clean, 2×1-reconstructed (001) face of silicon, band of the Ge-H stretch of GeH3 bonded to Si (the higher in wavenumber of 2 such; one mode per cell) at the reacting site after the step GeH4(g) → GeH3* + H* (at the two atoms of one dimer (bare Si and bare Sn)), 2.4 nm² cell
functional: PBEsol
remark: not checked against measurements; the product may have lower forms; rough, from few k-points
IR band intensity per simulation cell (sum over both field directions parallel to the surface): 26 km/mol